HfFePtAl in F-43m, #216; r2SCAN meta-GGA; CIELAB lightness 71; color coordinate a* 1; CIE b* -4; C* 4
LaRh5SnP2 in P4/mmm; r2SCAN meta-GGA; unscreened Drude ħω_p 3.95 eV; minimum unscreened ħω_p over polarizations 3.31 eV; energy of the lowest plasmon mode 7.16 eV; αs (opaque sample) 45 %; visible transmittance T_vis at a film thickness of 10 nm 24 %; width of the photon-energy range with hyperbolic dispersion 0.00 eV